hydroxylated monoclinic ZrO2 (-111) surface with a bridging OH density of 4.5 nm⁻², reaction Si(nPr)(OMe)3 → Si(nPr)(OMe)2* + OMe* (Si(nPr)(OMe)3 = trimethoxy(propyl)silane), 1.33 nm² cell by optB88-vdW//r2SCAN+rVV10 (remark: r2SCAN+rVV10 missed its lab check on barriers; includes a rearrangement of the surface) => activation barrier from the adsorbed state 0.59 eV
alpha-quartz silica, platinum on the silicon site, in its lowest form at each charge by DFT-r2SCAN (remark: the spin is unsure; not checked against measurements) => (+/0) defect level above the top of the valence band 0.90 eV, pressure coefficient of the (+1/0) transition level relative to the valence band maximum 153 meV/GPa, d(E_C − E_T)/dp, +1/0 level -60 meV/GPa
conversion of adsorbed AlI3 and adsorbed CuCl into adsorbed AlClI3 and adsorbed Cu on Al-terminated θ-CuAl2(001) by RPBE//rev-vdW-DF2 (remark: this method puts whole depositions too far uphill; an adsorbate has partly split; the surface itself rearranges) => reaction energy for separately adsorbed reactants and products 0.43 eV
a-InGaZnO4 model prepared by cooling at 270 K/ps, Ga atom (bonded to 4 O; 3.50 Å from the defect) at an O vacancy (charge 0; the missing O was bonded to 2 In and 1 Ga; nearest metals In at 1.7 Å, In at 1.8 Å, Ga at 2.4 Å, Ga at 3.5 Å and In at 3.7 Å) by LAK on r2SCAN geometries (remark: such values missed their lab check; a learned potential made the glass; includes a lasting rearrangement of the glass) => NQCC C_Q for Ga-71 23.4 MHz
BH2N(C(CH3)(NCH3))(CH3) on Ru(10-11) by rev-vdW-DF2 => ΔZPE_ads -0.06 eV, net atoms-in-molecules (AIM) charge of the adsorbate -0.62 e, work-function difference between the surface with and without the adsorbate, one adsorbate per 0.93 nm² -1.30 eV, top harmonic vibrational frequency of the adsorbed species 3036 cm^-1
one Mg atom on free-standing monolayer 1H-NbS2 with two S vacancies, one in each face and as close as they can be by rev-vdW-DF2 (remark: the same calculation in r2SCAN+rVV10 missed its lab check) => E_bind at the most favourable binding site, free-atom reference, positive when bound 2.52 eV, relative energy of the permeation transition state (reference: isolated atom) -0.57 eV, E_f at the lowest-energy site (μ_Mg = bulk Mg) -1.15 eV, transition-state energy for passing through the sheet, relative to bulk Mg 0.80 eV, energy of the lowest-energy site referenced to the adatom on the pristine sheet 0.38 eV, energy relative to an adatom on the pristine sheet at the transition state for passing through 2.32 eV
clean (-111) surface of monoclinic HfO2, ordered monolayer of the thiol C6H6S (R-SH → RS* + H*, R = phenyl, H* on a surface anion), 2.29 molecules per nm², 1 per cell by rev-vdW-DF2 (remark: this kind of calculation missed its lab check; such changes were mostly too negative) => work function change upon coating (vacuum level shift, no band bending) -0.74 eV
Ti2Ag (space group I4/mmm), r2SCAN structure by r2SCAN+SOC + Boltzmann transport with a constant mean free path (remark: the same calculation in r2SCAN missed its lab check) => effective carrier density derived from the magnitude of the averaged Hall coefficient at 295 K 4.93 ×10²² cm⁻³, 295 K Hall mobility per nm of MFP 0.867 cm²/(V s)
selenium-doped GaAs (F-43m) with a dopant concentration of 8.1×10²⁰ atoms/cm³ (3.7% of the arsenic replaced), periodic array of neutral dopants, at the undoped r2SCAN lattice, no spin-orbit coupling by TASK on r2SCAN geometries (remark: the same calculation in HSE06 missed its lab check; the sampled k-points may miss some valleys) => optical effective mass of electrons m*_opt 0.223 mₑ, unscreened free-carrier plasma energy 2.24 eV
adsorbed Ti cluster of size n = 6 on Ta(110), lowest form found, unreacted with the surface by r2SCAN+rVV10 (remark: this method missed its lab check) => binding energy per atom relative to isolated adatoms (positive = bound) 0.31 eV, ΔE for detaching one adatom to infinite separation on the surface 0.40 eV, energy per metal atom referenced to the bulk phase of the metal -0.05 eV, E_b = (E_slab + n E_atom − E_cluster/slab)/n 4.93 eV, energy to split into supported clusters of 4 and 2 atoms 0.61 eV, energy to split into supported clusters of 3 and 3 atoms 0.58 eV
w-aluminum nitride, nitrogen-site vacancy next to carbon on the nitrogen site, charge +1, spin 1/2, about Cs symmetry, nucleus: Al with 4 N at 1.87 to 1.91 Å, 2.98 Å from the atom with the most spin, mean of 2 alike by DFT-HSE06 (remark: rough, as it's sensitive to the k-mesh; the isotropic part lacks core polarization) => aluminum-27 A-tensor principal value closest to zero 8.03 MHz, principal ²⁷Al hyperfine coupling of second-largest magnitude 8.12 MHz, largest-magnitude principal value of the ²⁷Al hyperfine tensor 9.78 MHz
gas-phase reaction Ni(Me-amd)2 → Ni(CH3NCNCH3)(Me-amd) + CH3, Me-amd: N,N'-dimethylacetamidinate by r2SCAN-D4//PBE0-D3(BJ) (remark: not checked against measurements) => enthalpy of reaction at 298 K 304.4 kJ mol⁻¹
otherwise clean Si(001)-(2×1) surface, band of the Ge-H stretch of GeH bonded to three Si (2 modes per cell) at the reacting site before the step H* + H* → H2(g) (at neighbouring atoms of two dimers in one row (Ge-H and Ge-H)), 2.4 nm² cell by DFT-PBEsol (remark: not checked against measurements) => out-of-plane IR intensity per cell 35 km/mol
STHs (O-O peroxide defect, q = +2) in a-Ga-Zn-O (Ga/Zn = 1/2), on atoms within a few Å of an O site at the top of the valence band, originally bonded to Zn at 1.81 Å, Zn at 1.89 Å, Zn at 1.89 Å, Fermi level at the conduction band minimum, against the perfect film by DFT-HSE06 (remark: a learned potential made the glass; not checked against measurements, and a related check on crystals missed; one site in one model) => defect formation energy, q = +2 4.03 eV
cubic gallium antimonide, hafnium on the gallium site by DFT-HSE06 (remark: this method missed its lab check) => maximum stable charge state, q_max 1 e
gas-phase reaction Si2H6 → SiH2(SiH3) + H by a collision-limit estimate on PBE0-D3(BJ) (remark: not checked against measurements) => log10 of the upper limit to the high-pressure-limit rate constant (s⁻¹) at 200 °C -21.5, log10 of the upper limit to the high-pressure-limit rate constant (s⁻¹) at 300 °C -14.6, log10 of the upper limit to the high-pressure-limit rate constant (s⁻¹) at 400 °C -9.8
an O vacancy near the interface of amorphous SiO2 on amorphous InGaZnO4, 2.2 Å into the amorphous InGaZnO4 from interface 1 by DFT-r2SCAN (remark: one site in one model; one charge is only metastable; the glass itself may hold the carrier; a lower structure may be missing; the same calculation in HSE06 missed its lab check) => (+2/+1) charge transition level above the VBM of amorphous InGaZnO4 2.14 eV, (+2/0) charge transition level above the VBM of amorphous InGaZnO4 1.57 eV
interstitial N at the Σ5 (310)[001] symmetric tilt grain boundary in CsCl-type NiAl, 1.29 solute atoms per nm² by r2SCAN + Landauer transport (remark: this method missed its lab check on pure metals' clean boundaries) => impurity-induced excess boundary resistance (resistance × area) 0.147 fΩ m², RA 0.721 fΩ m², 1 − T̄ (T̄ = mean electron transmission probability) 41.9 %, Landauer conductance divided by cross-sectional area 0.5813 ×10¹⁵ S/m²
Al6Re (space group Cmcm), r2SCAN structure, axes b < a < c by r2SCAN+SOC => ballistic conductance per unit area across the (111) plane 0.254 ×10¹⁵ S/m²
wurtzite GaN with B on 4.17% of the cation sites, (0001) film at 0% biaxial strain, one quasi-random Ga46B2N48 cell, lowest unconstrained path found for polarization reversal in 48 formula units by DFT (LDA) (remark: not checked against measurements) => barrier height for polarization switching 116.3 meV per formula unit
silver (space group Fm-3m), suspended (100)-oriented film, 0.62 nm in thickness,, 3 atomic layers by PBEsol on rescaled r2SCAN geometries (remark: this method missed its lab check on elements' work functions) => work function 4.44 eV
O vacancy in amorphous In–Ga–Zn–O with a cation ratio In:Ga:Zn of 2:1:1, 171-atom sample no. 5 by DFT-HSE06 (remark: a learned potential made the glass; not checked against measurements; the RPA puts such levels lower in energy; corrected for the glass's own relaxation) => (+2/0) charge transition level below the conduction band minimum, between the most stable site of each charge state 0.06 eV
gas-phase reaction ZnMe(acac) → ZnMe + acac, acac: acetylacetonato by ωB97M(2)//PBE0-D3(BJ) (remark: not checked against measurements) => bond-breaking enthalpy at 298 K 416.0 kJ mol⁻¹
gas-phase negative ion formation via e⁻ + FeF2(CO) → FeF(CO)⁻ + F by CCSD(T)//ωB97X-D3(BJ) (remark: not checked against measurements) => 0 K thermochemical threshold energy 3.49 eV